r2SCAN+rVV10//rev-vdW-DF2 predicts that the reaction SiH3OCH3* → CH3O* + SiH3* on Si-terminated HfSi(210) (axes b < c < a) (remark: not checked against measurements) has a reaction energy E_rxn, non-interacting separate adsorbates of -0.14 eV.

r2SCAN+rVV10//rev-vdW-DF2 gives CH₃N(C)CH₂C(CH₃)O* + O* → CH₃N(C)CH₂C(CH₂)O* + OH* on Ni(111) (remark: not checked against measurements) a reaction energy E_rxn, non-interacting separate adsorbates of -0.44 eV.

RPBE//rev-vdW-DF2 gives the reaction Hf(N(CH3)2)(NH2)* → Hf(NH2)* + N(CH3)2* on Hf/N-terminated HfN(100) (remark: this method puts whole depositions too far uphill) a reaction energy E_rxn, non-interacting separate adsorbates of 1.00 eV.

r2SCAN+rVV10//rev-vdW-DF2 gives the reaction Ta(CH3O)4(NH2)* → Ta(CH3O)4(NH)* + H* on N-terminated ε-TaN(10-11) (remark: this method puts whole depositions too far uphill; a bond is so stretched that an adsorbate may be little more than its pieces) a reaction energy E_rxn, non-interacting separate adsorbates of -1.08 eV.

r2SCAN+rVV10//rev-vdW-DF2 predicts that HCOOH* dissociation into HCO* and OH* on Ir(111) with 3.9 preadsorbed CO per nm² (1.03 nm² cell) (remark: not checked against measurements) has a reaction energy E_rxn, non-interacting separate adsorbates of 0.17 eV.

rev-vdW-DF2//r2SCAN+rVV10 predicts that the etch step (*N)3Si(NH2) + HF(g) + NH3(g) → (*N)3SiF + NH3(g) + NH3(g) (HF replacing NH2, with NH3 as the proton's relay) on NH₂/NH-terminated a-Si₃N₄ (4.3 NH₂ nm⁻², 4.3 NH nm⁻²) (at the Si that starts bonded to N at 1.73, N at 1.73, N at 1.79 and N at 1.79 Å, whose 1.73 Å bond breaks, 1.16 nm² cell) (remark: not checked against measurements; its edge-sharing tetrahedra may be unusually reactive; one patch of a glass that a learned potential made; one site of one small amorphous model; the surface is metastable, as it has a lower form) has an E_rxn (non-interacting products minus non-interacting reactants) of -1.00 eV, a reaction energy from separated reactants to adsorbed products of -1.61 eV and an energy required to desorb both gaseous products of 0.61 eV.

RPBE//r2SCAN+rVV10 predicts that the etch step (*Ge)GeI3 → *GeI + GeI2(g) (GeI2 leaving; once the site has reacted with 2 HI) on H-terminated Ge(111) with one H per top-layer Ge atom (1.25 nm² cell) (remark: not checked against measurements) has an energy of reaction to the adsorbed products, desorption energy not included of -0.07 eV.

r2SCAN+rVV10 predicts that the reaction B2H6 → H* + B2H5* (dissociative adsorption) on bare Ta(110) surface (1.23 nm² cell) (remark: not checked against measurements; other bonds change too) has an overall reaction energy, from the separated reactants to the product of -5.25 eV.

RPBE//rev-vdW-DF2 gives RuH(PF₃)₂(ads) → RuH(PF₃)(ads) + PF₃(ads) on mixed-terminated (Al/Ru) RuAl(110) (remark: this method puts whole depositions too far uphill; a ligand is bound by another atom than usual) a reaction energy E_rxn, non-interacting separate adsorbates of -0.73 eV.

rev-vdW-DF2//r2SCAN+rVV10 predicts that the etch step HCl(g) → Cl (on 1 Y) + H (on 1 O) (HCl splitting its H-Cl bond, starting over Y and O) on fluorinated bixbyite Y2O3(111), with 9.3 F per nm² (1.94 nm² cell) (remark: not checked against measurements; the surface has many forms, and lower ones may exist) has a reaction energy ΔEr from the isolated reactants to the product of -1.42 eV.

r2SCAN+rVV10//rev-vdW-DF2 gives the reaction Al(CH3)2Cl* + ZrCl4* → Al(CH3)2Cl2* + ZrCl3* on Al-terminated D023-ZrAl3(110) (remark: this method puts whole depositions too far uphill) a reaction energy E_rxn, non-interacting separate adsorbates of 1.03 eV.

rev-vdW-DF2 predicts that the reaction Al(CH3)(Cp)* → Al(CH3)* + (Cp)* on Al/Cu-terminated η2-CuAl(001) (axes b < c < a) (remark: this method puts whole depositions too far uphill) has a reaction energy E_rxn, non-interacting separate adsorbates of -0.33 eV.

rev-vdW-DF2 predicts that Cl transfer from adsorbed SiClI to the Si/Ti-terminated C54-TiSi₂(131) surface (unit cell with a < b < c) to give SiI* and Cl* (remark: not checked against measurements) has a reaction energy E_rxn, non-interacting separate adsorbates of -0.54 eV.

r2SCAN+rVV10//rev-vdW-DF2 gives the dissociation of adsorbed SiHCl₃ into adsorbed SiHCl₂ and adsorbed Cl on the Si-terminated (011) surface of IrSi (b < a < c setting) precovered with 7.6 Si per nm² (1.57 nm² cell) (remark: not checked against measurements; the surface itself rearranges; a pose with a barely broken bond is lower; an adsorbed state may be short-lived) a reaction energy E_rxn, non-interacting separate adsorbates of -1.20 eV.

rev-vdW-DF2//r2SCAN+rVV10 predicts that the etch step (*O)2SiF2 + HF(g) + NH3(g) → (*O)SiF3 + *OH + NH3(g) (HF breaking the Si-O back bond, with NH3 as the proton's relay; once the site has reacted with 1 HF) on amorphous SiO₂ with a free OH density of 1.4 nm⁻² (at the Si that starts bonded to F at 1.58, F at 1.58, O at 1.59 and O at 1.60 Å, whose 1.60 Å bond breaks, 1.45 nm² cell) (remark: not checked against measurements; one patch of a glass that a learned potential made; one site of one small amorphous model; the surface is metastable, as it has a lower form) has an E_rxn (non-interacting products minus non-interacting reactants) of -0.32 eV, a net energy change from separated reactants to separated products at the best site located of -0.57 eV and a reaction energy from separated reactants to adsorbed products of -1.01 eV.

rev-vdW-DF2//r2SCAN+rVV10 gives the reaction OH* + tBuOH → OtBu* + H2O (surface group's replacement) on hydroxylated hexagonal La₂O₃(0001) (10.0 OH nm⁻²) (1.20 nm² cell) (remark: not checked against measurements; the product isn't quite the equation's) a reaction energy with both reactants and products at infinite separation of 0.08 eV, a reaction energy from separated reactants to adsorbed products, before desorption of -0.61 eV and a desorption energy E_des (gaseous product) of 0.69 eV.

r2SCAN on r2SCAN+rVV10 geometries gives the reaction Mg-O + HF → Mg-F + H-O of one molecule with one Mg-O bond in amorphous MgAl2O4 (at one 2.2 Å bond picked as typical, with the attacked Mg bonded to 5 O, and the leaving O to 2 Al and 2 Mg at angles of 90°, 95° and 106° to the bond) (remark: the same calculation in r2SCAN+rVV10 missed its lab check on reaction energies; a learned potential made the glass; other bonds change too; the search is unsure in glasses with a metal; the molecule falls apart with no barrier) a ΔEr with respect to the isolated gas molecule and the empty glass host (exothermic if < 0) of -0.71 eV.

r2SCAN+rVV10//rev-vdW-DF2 gives CH₃CHCHCH₂* dissociation to CH₂CHCHCH₂* + H* at the (100) surface of rhodium (remark: not checked against measurements) a reaction energy E_rxn, non-interacting separate adsorbates of -0.51 eV.

r2SCAN+rVV10//rev-vdW-DF2 predicts that CH₃CH₂I* → C₂H₅* + I* on Mo(110) precovered with 2.9 (CH₃)₃CN/nm² (1.75 nm² cell) (remark: not checked against measurements) has a reaction energy E_rxn, non-interacting separate adsorbates of -2.33 eV.

rev-vdW-DF2//r2SCAN+rVV10 predicts that the etch step F(g) → F (on its neighbour Si), with the surface's Si-Si parted (the first reaction of F• near the Si-Si chain bond of (*Si)(*SiF)2SiF) on F-terminated Si(110) with one F per top-layer Si atom (1.25 nm² cell) (remark: not checked against measurements) has a reaction energy ΔEr from the isolated reactants to the product of -3.67 eV.

RPBE//rev-vdW-DF2 predicts that the reaction Mo((CH3)3CN)2(N(CH3)2)2* → Mo(CH3C(CH2)(CH3)N)((CH3)3CN)(N(CH3)2)2* + H* on Mo/Si-terminated tetragonal MoSi2(110) (remark: this method puts whole depositions too far uphill) has a reaction energy E_rxn, non-interacting separate adsorbates of 0.33 eV.

r2SCAN+rVV10//rev-vdW-DF2 gives the reaction Mo(PF3)5* → Mo(PF3)4* + PF3* on Mo/N-terminated β-Mo2N(001) (remark: this method puts whole depositions too far uphill) a reaction energy E_rxn, non-interacting separate adsorbates of -1.30 eV.

rev-vdW-DF2 predicts that SiH₃Cl* → SiH₂Cl* + H* on δ-Ni₂Si(100) (b < a < c), Ni-terminated, 5.7 Cl nm⁻² precoverage (1.05 nm² cell) (remark: not checked against measurements; the layer rearranges into a higher form than its reference, and a lower one may exist) has a reaction energy E_rxn, non-interacting separate adsorbates of -0.23 eV.

r2SCAN+rVV10//rev-vdW-DF2 predicts that the reaction NH3* + O* → NH2* + OH* on Si/Ti-terminated Ti5Si3(0001) (remark: not checked against measurements; run without spin, with rev-vdW-DF2's change with spin added; the program warned about an electronic state; an adsorbed atom has sunk below the surface) has a reaction energy E_rxn, non-interacting separate adsorbates of 0.78 eV.